{"compound": "TaNb2N3 (11-20) surface", "space_group": "P-6m2", "system": "8.8 Å film", "method": "r2SCAN meta-GGA", "work function [eV]": 4.29}
{"compound": "ordered Ta0.5Nb0.5C (11-20) surface", "space_group": "R-3m", "system": "7.9 Å film", "method": "WC", "work function [eV]": 3.79}
{"compound": "Li2Pt3B (001) surface", "space_group": "P4_332", "system": "6.8 Å film", "method": "r2SCAN+rVV10", "work function [eV]": 4.59}
{"compound": "LaYC2I2", "space_group": "Cm", "system": "two-dimensional crystal, 2 layers", "method": "PBE+D3(BJ)", "remark": "doubtful", "work function [eV]": 4.47}
{"compound": "PdNiAg2 (110) surface", "space_group": "Pmmm", "system": "4.6 Å film", "method": "GGA-PBE", "work function [eV]": 4.86}
{"compound": "SrFe2As2 (101) surface", "space_group": "I4/mmm", "system": "7.5 Å film", "method": "GGA-PBE", "remark": "doubtful", "work function [eV]": 3.45}
{"compound": "TaWSi4 (100) surface", "space_group": "C2/m", "system": "12.0 Å film", "method": "GGA-PBEsol", "work function [eV]": 4.30}
{"compound": "NbMnGe (10-10) surface", "space_group": "P-62m", "system": "5.5 Å film", "method": "DFT-LDA", "work function [eV]": 4.41}